First-principles data

According to HSE06@PBE, GaInO3 [R3c, #161] has a calculated band-gap energy of 3.29 eV. Experiment gives GaInO3 (β-Ga2O3 type, C2/m) a band gap of 3.3 eV (approximate). At the PBE level, Ga2InLuO6 [R3, #146] (on the lattice of ScInGa2O6) shows a calculated band-gap energy of 2.50 eV. According to r2SCANh, ordered Hf0.5Ti0.5O2 [P-421m, #113] has a calculated band-gap energy of 3.64 eV. When Hf0.5Ti0.5O2 (orthorhombic, Pbcn) is measured, the optical gap is 3.42 eV (nanostructure, nanocrystalline sputtered film, allowed indirect transition, optical transmission). At the PW91 level, zinc-blende AlP (+3.38% shear strain between [110] and [001]) shows a calculated band-gap energy of 1.39 eV. When unstrained AlP (zincblende, F-43m) is measured, the band gap is 2.45 eV (298 K, indirect). According to PBEsol, Cl9In5 [R-3c, #167] (+2.4% biaxial strain in the (0001) plane, other dimensions held) has a calculated band-gap energy of 2.65 eV. According to GW (G0W0@PBE), rock-salt HLi has a calculated band-gap energy of 4.82 eV. At the HSE06@PBE level, Pb8S2Se3Te3 [Pmm2, #25] (+2% uniaxial strain along [001]) shows a calculated band-gap energy of 0.92 eV. According to GW (G0W0@PBE), B2 ClCs (+0.5% biaxial strain in the (111) plane) has a calculated band-gap energy of 7.83 eV. In experiments on unstrained ClCs (Pm-3m), the band gap is 8.3 eV.